ordered Sn0.5Ge0.5O2 (space group Cm); PBEsol+U; hole eff. mass (directional harmonic avg.) 5.001 m0
AuUCsTe3 (space group Cmcm), ε_biax = +2.4% in the (010) plane; PBEsol+SOC; calculated band gap 0.00 eV
ZnSc2CSn (space group P4/mmm); MACE-MPA-0 (machine-learned potential); lowest zone-center optical phonon frequency (negative if imaginary) 29.89 cm^-1
Sc2CI2 (space group P-3m1); SevenNet-l3i5+D3(BJ) (machine-learned potential); formation energy from the elements -1.17 eV per atom
LaSrF5 (space group C2/c); PET-MAD-S 1.6 (machine-learned potential); formation energy from the elements -4.36 eV per atom
FeIr2 (space group Fmmm); r2SCAN; calculated band gap 0.00 eV
AgCrZr2 (space group P4/mmm); revTPSS; calculated band gap 0.00 eV
FeRuBi2O6 (space group P4/mmm); r2SCAN; a 5.582 Å; c 3.903 Å; density ρ 9.162 g/cc; mean nearest-neighbour (NN) spacing 2.122 Å; distance from bismuth to the closest atom in its first coordination shell 2.775 Å; maximum first-shell bond length around bismuth 2.791 Å